DFT results

## LiPt3CdZn3 in P-4m2
DFT (PBEsol) results
electronic DOS in a window of about ±0.4 eV centered on the Fermi energy: 0.330 states/eV per atom

## Si₂Zr(110) in Fddd, thickness t = 8.8 Å
DFT (PBE) results
electronic DOS in a window of about ±0.2 eV centered on the Fermi energy: 0.596 states/eV per atom

## Pb₃S₂Se₃Sn₂ in Cm
PET-OMat-S (machine-learned potential) results
formation enthalpy: -0.50 eV per atom

## MnP-type WP in Pnma, (100) surface, 14.2 Å film
DFT-LDA results
surface energy: 2.66 J/m^2

## PbZn(110) in Pm-3m, thickness t = 10.4 Å
r2SCAN meta-GGA results
remark: doubtful: it includes the strain energy of another functional's geometry
surface energy: 0.34 J/m^2

## CsSbS2 in P21/c, Cl substituting for S (6-fold site), 12.5% Cl
mBJ results
net spin magnetic moment per cell: 1 μ_B
maximum local spin moment: 0.331 μ_B

## AuBr₃Rb(010) in C2/m, thickness t = 11.2 Å
PBEsol+D3 results
E_vac − E_CBM: 5.34 eV

## S₃SeVW in P3m1, v_{S}× defect (site 3 of 3), cell size N_atoms = 24
vdW-DF results
electronic DOS in a window of about ±0.4 eV centered on the Fermi energy: 0.278 states/eV per atom